Computed values

When the gas-phase protolysis Zn(CH3)2 + HI → Zn(CH3)I + CH4 is calculated with transition-state theory with Eckart tunneling on CCSD(T)//ωB97X-D3(BJ) (remark: the same calculation in ωB97M-V missed its lab check on rates; its basis overbinds saddles with such heavy atoms, so the barrier is probably too low), the log₁₀ of the second-order rate constant (cm³ molecule⁻¹ s⁻¹) in the infinite-pressure limit at 100 °C is -16.8, the log₁₀ of the second-order rate constant (cm³ molecule⁻¹ s⁻¹) in the infinite-pressure limit at 200 °C is -15.9, the log₁₀ of the second-order rate constant (cm³ molecule⁻¹ s⁻¹) in the infinite-pressure limit at 300 °C is -15.3 and the log₁₀ of the second-order rate constant (cm³ molecule⁻¹ s⁻¹) in the infinite-pressure limit at 400 °C is -14.8.

We ran transition-state theory with Eckart tunneling on CCSD(T)//ωB97X-D3(BJ) on the gas-phase ligand exchange SiBr4 + AlCl3 → SiBr3Cl + AlBrCl2 (remark: not checked against measurements; its basis overbinds saddles with such heavy atoms, so the barrier is probably too low) and found that its log₁₀ of the second-order rate constant (cm³ molecule⁻¹ s⁻¹) in the infinite-pressure limit at 100 °C is -24.3, its log₁₀ of the second-order rate constant (cm³ molecule⁻¹ s⁻¹) in the infinite-pressure limit at 200 °C is -22.3, its log₁₀ of the second-order rate constant (cm³ molecule⁻¹ s⁻¹) in the infinite-pressure limit at 300 °C is -21.0 and its log₁₀ of the second-order rate constant (cm³ molecule⁻¹ s⁻¹) in the infinite-pressure limit at 400 °C is -20.0.

We ran transition-state theory with Eckart tunneling on ωB97M-V//ωB97X-D3(BJ) on the gas-phase abstraction Ni(tmeda)Cl2 + CH3 → Ni(tmeda)Cl + CH3Cl (tmeda: tetramethylethylenediamine) (remark: not checked against measurements; spin-contaminated; a far lower saddle may exist) and found that its log₁₀ of the second-order rate constant (cm³ molecule⁻¹ s⁻¹) in the infinite-pressure limit at 100 °C is -23.5, its log₁₀ of the second-order rate constant (cm³ molecule⁻¹ s⁻¹) in the infinite-pressure limit at 200 °C is -21.4, its log₁₀ of the second-order rate constant (cm³ molecule⁻¹ s⁻¹) in the infinite-pressure limit at 300 °C is -20.1 and its log₁₀ of the second-order rate constant (cm³ molecule⁻¹ s⁻¹) in the infinite-pressure limit at 400 °C is -19.1.

When the protonolysis reaction Co(CH2CHCH2)(CO)3(g) + HCl(g) → CoCl(CO)3(g) + CH3CHCH2(g) is calculated with transition-state theory with Eckart tunneling on r2SCAN-D4//ωB97X-D3(BJ) (remark: the same calculation in ωB97M-V missed its lab check on rates; needs a change of spin, so may be far slower), the log10(k_∞/cm³ molecule⁻¹ s⁻¹) at 100 °C on the triplet surface is -28.5, the log10(k_∞/cm³ molecule⁻¹ s⁻¹) at 200 °C on the triplet surface is -24.8, the log10(k_∞/cm³ molecule⁻¹ s⁻¹) at 300 °C on the triplet surface is -22.4 and the log10(k_∞/cm³ molecule⁻¹ s⁻¹) at 400 °C on the triplet surface is -20.7.

We ran transition-state theory with Eckart tunneling on PW6B95-D3(BJ)//ωB97X-D3(BJ) on the gas-phase ligand exchange RhCp(CO)2 + AlH3 → RhH(CO)2 + AlH2Cp (remark: not checked against measurements; in ωB97M-V at 300 °C it's limited by the products' separation, so only an upper bound; part of the path wasn't followed, so the barrier may be higher; overstated, as the saddle lies below the reactants) and found that its log₁₀ of the second-order rate constant (cm³ molecule⁻¹ s⁻¹) in the infinite-pressure limit at 100 °C is -18.7, its log₁₀ of the second-order rate constant (cm³ molecule⁻¹ s⁻¹) in the infinite-pressure limit at 200 °C is -16.2, its log₁₀ of the second-order rate constant (cm³ molecule⁻¹ s⁻¹) in the infinite-pressure limit at 300 °C is -14.8 and its log₁₀ of the second-order rate constant (cm³ molecule⁻¹ s⁻¹) in the infinite-pressure limit at 400 °C is -14.4.

When the gas-phase ligand exchange MoO2Br2 + BCl3 → MoO2BrCl + BBrCl2 is calculated with transition-state theory with Eckart tunneling on PW6B95-D3(BJ)//ωB97X-D3(BJ) (remark: not checked against measurements), the log₁₀ of the second-order rate constant (cm³ molecule⁻¹ s⁻¹) in the infinite-pressure limit at 100 °C is -22.2, the log₁₀ of the second-order rate constant (cm³ molecule⁻¹ s⁻¹) in the infinite-pressure limit at 200 °C is -20.7, the log₁₀ of the second-order rate constant (cm³ molecule⁻¹ s⁻¹) in the infinite-pressure limit at 300 °C is -19.6 and the log₁₀ of the second-order rate constant (cm³ molecule⁻¹ s⁻¹) in the infinite-pressure limit at 400 °C is -18.9.

When the reaction of Al(CH3)2Cl with SiH4 to form Al(SiH3)(CH3)2 and HCl in the gas phase is calculated with transition-state theory with Eckart tunneling on CCSD(T)//ωB97X-D3(BJ) (remark: not checked against measurements), the log₁₀ of the second-order rate constant (cm³ molecule⁻¹ s⁻¹) in the infinite-pressure limit at 100 °C is -37.9, the log₁₀ of the second-order rate constant (cm³ molecule⁻¹ s⁻¹) in the infinite-pressure limit at 200 °C is -32.5, the log₁₀ of the second-order rate constant (cm³ molecule⁻¹ s⁻¹) in the infinite-pressure limit at 300 °C is -29.0 and the log₁₀ of the second-order rate constant (cm³ molecule⁻¹ s⁻¹) in the infinite-pressure limit at 400 °C is -26.5.

We ran transition-state theory with Eckart tunneling on PW6B95-D3(BJ)//ωB97X-D3(BJ) on the gas-phase reaction CoCp(CO) + Si(NH2)(OSiH3)3 → CoH(NHSi(OSiH3)3)Cp(CO) (second reactant: a molecular model of an amino group on oxide; surface modeled: silicon oxynitride) (remark: not checked against measurements; needs a change of spin, so may be far slower) and found that its log10 of the high-pressure-limit rate constant (cm³ molecule⁻¹ s⁻¹) for the singlet pathway at 100 °C is -29.3, its log10 of the high-pressure-limit rate constant (cm³ molecule⁻¹ s⁻¹) for the singlet pathway at 200 °C is -27.0, its log10 of the high-pressure-limit rate constant (cm³ molecule⁻¹ s⁻¹) for the singlet pathway at 300 °C is -25.4 and its log10 of the high-pressure-limit rate constant (cm³ molecule⁻¹ s⁻¹) for the singlet pathway at 400 °C is -24.3.

We ran transition-state theory with Eckart tunneling on ωB97M-V//ωB97X-D3(BJ) on the protonolysis reaction MoO2I2(g) + HCOOH(g) → MoO2(HCOO)I(g) + HI(g) (remark: this method missed its lab check on rates) and found that its log₁₀ of the second-order rate constant (cm³ molecule⁻¹ s⁻¹) in the infinite-pressure limit at 100 °C is -21.6, its log₁₀ of the second-order rate constant (cm³ molecule⁻¹ s⁻¹) in the infinite-pressure limit at 200 °C is -20.1, its log₁₀ of the second-order rate constant (cm³ molecule⁻¹ s⁻¹) in the infinite-pressure limit at 300 °C is -19.1 and its log₁₀ of the second-order rate constant (cm³ molecule⁻¹ s⁻¹) in the infinite-pressure limit at 400 °C is -18.4.

When the gas-phase ligand exchange In(CH3)3 + SiH3N(CH3)2 → In(N(CH3)2)(CH3)2 + SiH3CH3 is calculated with transition-state theory with Eckart tunneling on ωB97M-V//ωB97X-D3(BJ) (remark: not checked against measurements), the log₁₀ of the second-order rate constant (cm³ molecule⁻¹ s⁻¹) in the infinite-pressure limit at 100 °C is -25.7, the log₁₀ of the second-order rate constant (cm³ molecule⁻¹ s⁻¹) in the infinite-pressure limit at 200 °C is -23.8, the log₁₀ of the second-order rate constant (cm³ molecule⁻¹ s⁻¹) in the infinite-pressure limit at 300 °C is -22.5 and the log₁₀ of the second-order rate constant (cm³ molecule⁻¹ s⁻¹) in the infinite-pressure limit at 400 °C is -21.5.

We ran transition-state theory with Eckart tunneling on CCSD(T)//ωB97X-D3(BJ) on the protonolysis reaction GaF3(g) + HCOOH(g) → Ga(HCOO)F2(g) + HF(g) (remark: the same calculation in ωB97M-V missed its lab check on rates; in ωB97M-V at 300 °C it's limited by collisions, so only an upper bound; overstated, as the saddle lies below the reactants; its basis overbinds saddles with such heavy atoms, so the barrier is probably too low) and found that its log₁₀ of the second-order rate constant (cm³ molecule⁻¹ s⁻¹) in the infinite-pressure limit at 100 °C is -9.4, its log₁₀ of the second-order rate constant (cm³ molecule⁻¹ s⁻¹) in the infinite-pressure limit at 200 °C is -9.4, its log₁₀ of the second-order rate constant (cm³ molecule⁻¹ s⁻¹) in the infinite-pressure limit at 300 °C is -9.4 and its log₁₀ of the second-order rate constant (cm³ molecule⁻¹ s⁻¹) in the infinite-pressure limit at 400 °C is -9.5.

When the protonolysis reaction SiBr4(g) + CH3OH(g) → SiBr3OCH3(g) + HBr(g) is calculated with transition-state theory with Eckart tunneling on CCSD(T)//ωB97X-D3(BJ) (remark: the same calculation in ωB97M-V missed its lab check on rates; its basis overbinds saddles with such heavy atoms, so the barrier is probably too low), the log₁₀ of the second-order rate constant (cm³ molecule⁻¹ s⁻¹) in the infinite-pressure limit at 100 °C is -23.2, the log₁₀ of the second-order rate constant (cm³ molecule⁻¹ s⁻¹) in the infinite-pressure limit at 200 °C is -21.2, the log₁₀ of the second-order rate constant (cm³ molecule⁻¹ s⁻¹) in the infinite-pressure limit at 300 °C is -20.0 and the log₁₀ of the second-order rate constant (cm³ molecule⁻¹ s⁻¹) in the infinite-pressure limit at 400 °C is -19.0.

When the gas-phase protolysis NiCp2 + HCl → NiCpCl + CpH is calculated with transition-state theory with Eckart tunneling on ωB97M-V//ωB97X-D3(BJ) (remark: this method missed its lab check on rates; part of the path wasn't followed, so the barrier may be higher), the log₁₀ of the second-order rate constant (cm³ molecule⁻¹ s⁻¹) in the infinite-pressure limit at 100 °C is -20.4, the log₁₀ of the second-order rate constant (cm³ molecule⁻¹ s⁻¹) in the infinite-pressure limit at 200 °C is -18.6, the log₁₀ of the second-order rate constant (cm³ molecule⁻¹ s⁻¹) in the infinite-pressure limit at 300 °C is -17.5 and the log₁₀ of the second-order rate constant (cm³ molecule⁻¹ s⁻¹) in the infinite-pressure limit at 400 °C is -16.6.

When the gas-phase abstraction Ni(acac)2 + H → Ni(CH3C(O)CHC(CH2)O)(acac) + H2 (acac: acetylacetonate) is calculated with transition-state theory with Eckart tunneling on PBE0-D3(BJ)//ωB97X-D3(BJ) (remark: not checked against measurements; a ground state's spin is unsure), the log₁₀ of the second-order rate constant (cm³ molecule⁻¹ s⁻¹) in the infinite-pressure limit at 100 °C is -12.9, the log₁₀ of the second-order rate constant (cm³ molecule⁻¹ s⁻¹) in the infinite-pressure limit at 200 °C is -12.5, the log₁₀ of the second-order rate constant (cm³ molecule⁻¹ s⁻¹) in the infinite-pressure limit at 300 °C is -12.2 and the log₁₀ of the second-order rate constant (cm³ molecule⁻¹ s⁻¹) in the infinite-pressure limit at 400 °C is -12.0.

When the protonolysis reaction SiH2Cl2(g) + H2O2(g) → SiHCl2OOH(g) + H2(g) is calculated with transition-state theory with Eckart tunneling on r2SCAN-D4//ωB97X-D3(BJ) (remark: the same calculation in ωB97M-V missed its lab check on rates), the log₁₀ of the second-order rate constant (cm³ molecule⁻¹ s⁻¹) in the infinite-pressure limit at 100 °C is -29.1, the log₁₀ of the second-order rate constant (cm³ molecule⁻¹ s⁻¹) in the infinite-pressure limit at 200 °C is -26.1, the log₁₀ of the second-order rate constant (cm³ molecule⁻¹ s⁻¹) in the infinite-pressure limit at 300 °C is -24.0 and the log₁₀ of the second-order rate constant (cm³ molecule⁻¹ s⁻¹) in the infinite-pressure limit at 400 °C is -22.5.

We ran transition-state theory with Eckart tunneling on ωB97M-V//ωB97X-D3(BJ) on the reaction of AlF3 with SiH2Cl2 to form Al(SiHCl2)F2 and HF in the gas phase (remark: not checked against measurements) and found that its log₁₀ of the second-order rate constant (cm³ molecule⁻¹ s⁻¹) in the infinite-pressure limit at 100 °C is -37.8, its log₁₀ of the second-order rate constant (cm³ molecule⁻¹ s⁻¹) in the infinite-pressure limit at 200 °C is -32.6, its log₁₀ of the second-order rate constant (cm³ molecule⁻¹ s⁻¹) in the infinite-pressure limit at 300 °C is -29.3 and its log₁₀ of the second-order rate constant (cm³ molecule⁻¹ s⁻¹) in the infinite-pressure limit at 400 °C is -26.9.

When the gas-phase protolysis Ir(EtCp)(chd) + N2H4 → Ir(NH2NH)(chd) + EtCpH (EtCpH: 1-ethylcyclopentadiene, chd: 1,3-cyclohexadiene) is calculated with transition-state theory with Eckart tunneling on ωB97M-V//ωB97X-D3(BJ) (remark: this method missed its lab check on rates), the log₁₀ of the second-order rate constant (cm³ molecule⁻¹ s⁻¹) in the infinite-pressure limit at 100 °C is -37.8, the log₁₀ of the second-order rate constant (cm³ molecule⁻¹ s⁻¹) in the infinite-pressure limit at 200 °C is -32.8, the log₁₀ of the second-order rate constant (cm³ molecule⁻¹ s⁻¹) in the infinite-pressure limit at 300 °C is -29.6 and the log₁₀ of the second-order rate constant (cm³ molecule⁻¹ s⁻¹) in the infinite-pressure limit at 400 °C is -27.3.

When the ligand redistribution MoOCl4(g) + SiH2I2(g) → MoOCl3I(g) + SiH2ClI(g) is calculated with transition-state theory with Eckart tunneling on PW6B95-D3(BJ)//ωB97X-D3(BJ) (remark: not checked against measurements), the log₁₀ of the second-order rate constant (cm³ molecule⁻¹ s⁻¹) in the infinite-pressure limit at 100 °C is -23.7, the log₁₀ of the second-order rate constant (cm³ molecule⁻¹ s⁻¹) in the infinite-pressure limit at 200 °C is -21.9, the log₁₀ of the second-order rate constant (cm³ molecule⁻¹ s⁻¹) in the infinite-pressure limit at 300 °C is -20.8 and the log₁₀ of the second-order rate constant (cm³ molecule⁻¹ s⁻¹) in the infinite-pressure limit at 400 °C is -19.9.

We ran transition-state theory with Eckart tunneling on r2SCAN-D4//ωB97X-D3(BJ) on the gas-phase ligand exchange RuCp2 + AlCl3 → RuCpCl + AlCpCl2 (remark: not checked against measurements; in ωB97M-V at 300 °C it's limited by the products' separation, so only an upper bound) and found that its log₁₀ of the second-order rate constant (cm³ molecule⁻¹ s⁻¹) in the infinite-pressure limit at 100 °C is -38.9, its log₁₀ of the second-order rate constant (cm³ molecule⁻¹ s⁻¹) in the infinite-pressure limit at 200 °C is -31.9, its log₁₀ of the second-order rate constant (cm³ molecule⁻¹ s⁻¹) in the infinite-pressure limit at 300 °C is -27.3 and its log₁₀ of the second-order rate constant (cm³ molecule⁻¹ s⁻¹) in the infinite-pressure limit at 400 °C is -24.1.

We ran transition-state theory with Eckart tunneling on PW6B95-D3(BJ)//ωB97X-D3(BJ) on the gas-phase reaction HfI4 + Si(OSiH3)3 → HfI3 + SiI(OSiH3)3 (second reactant: a molecular model of an E′ centre, which is a threefold Si with an unpaired electron; surface modeled: silica) (remark: not checked against measurements; another of the model's groups binds in the highest saddle, which may lie too low; overstated, as the saddle lies below the reactants; strong spin-orbit coupling is left out) and found that its log₁₀ of the second-order rate constant (cm³ molecule⁻¹ s⁻¹) in the infinite-pressure limit at 100 °C is -13.4, its log₁₀ of the second-order rate constant (cm³ molecule⁻¹ s⁻¹) in the infinite-pressure limit at 200 °C is -14.0, its log₁₀ of the second-order rate constant (cm³ molecule⁻¹ s⁻¹) in the infinite-pressure limit at 300 °C is -14.4 and its log₁₀ of the second-order rate constant (cm³ molecule⁻¹ s⁻¹) in the infinite-pressure limit at 400 °C is -14.6.

We ran transition-state theory with Eckart tunneling on ωB97M-V//ωB97X-D3(BJ) on the gas-phase protolysis Ir(MeCp)(cod) + CH3OH → Ir(CH3O)(cod) + MeCpH (MeCpH: 1-methylcyclopentadiene, cod: 1,5-cyclooctadiene) (remark: this method missed its lab check on rates; part of the path wasn't followed, so the barrier may be higher) and found that its log₁₀ of the second-order rate constant (cm³ molecule⁻¹ s⁻¹) in the infinite-pressure limit at 100 °C is -35.2, its log₁₀ of the second-order rate constant (cm³ molecule⁻¹ s⁻¹) in the infinite-pressure limit at 200 °C is -29.4, its log₁₀ of the second-order rate constant (cm³ molecule⁻¹ s⁻¹) in the infinite-pressure limit at 300 °C is -26.0 and its log₁₀ of the second-order rate constant (cm³ molecule⁻¹ s⁻¹) in the infinite-pressure limit at 400 °C is -24.1.

When the gas-phase abstraction Ir(MeCp)(cod) + H → Ir(cyclo[CH2CH2CHCHCH2CHCHCH])(MeCp) + H2 (cod: 1,5-cyclooctadiene) is calculated with transition-state theory with Eckart tunneling on PBE0-D3(BJ)//ωB97X-D3(BJ) (remark: not checked against measurements), the log₁₀ of the second-order rate constant (cm³ molecule⁻¹ s⁻¹) in the infinite-pressure limit at 100 °C is -11.1, the log₁₀ of the second-order rate constant (cm³ molecule⁻¹ s⁻¹) in the infinite-pressure limit at 200 °C is -10.9, the log₁₀ of the second-order rate constant (cm³ molecule⁻¹ s⁻¹) in the infinite-pressure limit at 300 °C is -10.8 and the log₁₀ of the second-order rate constant (cm³ molecule⁻¹ s⁻¹) in the infinite-pressure limit at 400 °C is -10.7.

When the gas-phase abstraction pathway from Ga(C2H5)3 + OH to Ga(C2H4)(C2H5)2 + H2O is calculated with transition-state theory with Eckart tunneling on PW6B95-D3(BJ)//ωB97X-D3(BJ) (remark: in ωB97M-V at 300 °C it's limited by collisions, so only an upper bound; overstated, as the saddle lies below the reactants), the log₁₀ of the second-order rate constant (cm³ molecule⁻¹ s⁻¹) in the infinite-pressure limit at 100 °C is -9.2, the log₁₀ of the second-order rate constant (cm³ molecule⁻¹ s⁻¹) in the infinite-pressure limit at 200 °C is -9.2, the log₁₀ of the second-order rate constant (cm³ molecule⁻¹ s⁻¹) in the infinite-pressure limit at 300 °C is -9.2 and the log₁₀ of the second-order rate constant (cm³ molecule⁻¹ s⁻¹) in the infinite-pressure limit at 400 °C is -9.1.

When the gas-phase ligand exchange RhCl(PF3)2 + Si2H6 → RhH(PF3)2 + SiH3SiH2Cl is calculated with transition-state theory with Eckart tunneling on ωB97M-V//ωB97X-D3(BJ) (remark: not checked against measurements; overstated, as the saddle lies below the reactants; the pair may be trapped as a complex), the log₁₀ of the second-order rate constant (cm³ molecule⁻¹ s⁻¹) in the infinite-pressure limit at 100 °C is -9.7, the log₁₀ of the second-order rate constant (cm³ molecule⁻¹ s⁻¹) in the infinite-pressure limit at 200 °C is -9.7, the log₁₀ of the second-order rate constant (cm³ molecule⁻¹ s⁻¹) in the infinite-pressure limit at 300 °C is -10.1 and the log₁₀ of the second-order rate constant (cm³ molecule⁻¹ s⁻¹) in the infinite-pressure limit at 400 °C is -10.7.